Calculated properties

PbSO3 in P21/m by DFT-LDA → calculated widest band gap in the vicinity of the Fermi level 3.177 eV, calculated gap between the highest occupied and lowest unoccupied levels 3.177 eV
Ag3PS3 in R3c by GGA-PBEsol → mean atomic volume 20.0 Å3/atom
Cd2TeSe in P-4m2 by GGA-PBE → a-axis lattice constant 4.539 Å, unit-cell parameter c 6.397 Å
lutetium hydride (LuH2), (111)-oriented film, about 14 Å thick by r²SCAN+D3(BJ) → density of states within about 0.2 eV of the Fermi energy 0.148 states/eV per atom
NbSn2 in Fddd, (010) surface, 7.4 Å film by PET-MAD-S 1.6 (machine-learned potential) → γ_surf 1.21 J m-2
Ba2PtH6 in Cmce, (110) surface, 10.9 Å film by r²SCAN → calculated band gap 2.35 eV
FeCu in P4/mmm by GGA-PBEsol → mean atomic volume 11.3 Å3/atom
ordered Hf0.75Zr0.25S2 in P-3m1, point defect H_i (q = 0), 36-atom cell by GGA-PBE (remark: doubtful) → total magnetic moment per cell 0.000 Bohr magnetons, maximum site-projected spin moment 0.000 Bohr magnetons
As3P(10-11) surface in R-3m, 5.4 Å film by HSEsol → calculated band gap 0.50 eV
Hf4ZrNbN6 in P3m1 by SCAN → density of states within about 0.4 eV of the Fermi energy 0.308 states/eV per atom
ordered SrHf0.25Ti0.25Zr0.5O3 in P4/m by B3LYP → calculated band gap 4.55 eV
indium gallium phosphide (In2GaP3) in P3m1, point defect Ge_In (site 2 of 2), 1 in 8 by r²SCAN → a-axis lattice constant 4.064 Å, unit-cell parameter c 9.923 Å, doped-site bond distance d_avg, averaged over the 4 nearest neighbours 2.406 Å, relative change in volume per atom -0.982 %
ordered W0.5Mo0.5Se2 in C2/m by r²SCAN+D3(BJ) → a-axis lattice constant 26.68 Å, cell parameter along the b axis 3.302 Å, unit-cell parameter c 5.720 Å, ρ_calc 8.039 g/cm^3, mean nearest-neighbor separation 2.526 Å, ∠(a, c) of the conventional cell 102.4 °
thortveitite-type In2Ge2O7 in C2/m by GLLB-SC → calculated band gap 4.02 eV; vs expt.: band gap = 4.43 eV
Ga2TeSe in R3m, sheet, 1 layer by revPBE+D3(BJ) → formation energy -0.30 eV atom⁻¹
beta-GaSe in P63/mmc, 2D slab, 2 layers by MS2 → valence band maximum below the vacuum level 5.70 eV; vs expt.: GaSe (phase not stated): ionisation energy = 5.4 eV
TeO2(010) surface in P212121, 4.9 Å film by GGA-PBE (remark: doubtful: it includes the strain energy of another functional's geometry) → γ_surf 0.46 J m-2
MgZnSe2 in P3m1, (11-20) surface, 6.1 Å film by GGA-PBE (remark: doubtful: it includes the strain energy of another functional's geometry) → γ_surf 0.34 J m-2
ordered InSe0.75S0.25 in Pm, 2D slab, 1 layer by r²SCAN+D3(BJ) → cleaving energy 0.25 J m-2
Ge(111) surface, 19.7 Å film, hydrogen-capped by PET-OMat-S (machine-learned potential) → surface formation energy with respect to the bulk and H2 molecules 0.215 J m-2
ordered Mg0.5Zn0.5S in P-4m2 by r²SCAN → mean atomic volume 21.1 Å3/atom
intermetallic W5Au3 in Im-3m by EAM (force field) (remark: doubtful: the cell is unstable against strain in DFT) → G_VRH 88.32 GPa, modulus of elasticity (Hill average) 240.6 GPa, elastic stiffness constant C11 379.2 GPa, elastic stiffness constant C12 247.0 GPa, elastic stiffness constant C44 107.2 GPa
ordered PbSe0.5Te0.5(11-20) surface in R-3m, 8.9 Å film by HSE → valence band maximum below the vacuum level 5.02 eV
ordered Cd0.375Zn0.625S in P3m1, point defect Cl_S (site 4 of 8), 4.17% Cl by GGA-PBEsol (remark: doubtful) → total magnetic moment per cell 0.473 Bohr magnetons, maximum site-projected spin moment 0.016 Bohr magnetons